Calculated properties

Compound, Symmetry, System, Theory, Result
monoclinic Zr3N2, No. 12, -, r²SCAN, V/N 15 A^3/atom
(010)-oriented monoclinic VNbC surface, No. 11, 4.5-Å-thick slab, SevenNet-0 (machine-learned potential), surface energy per unit area 2.8 J m-2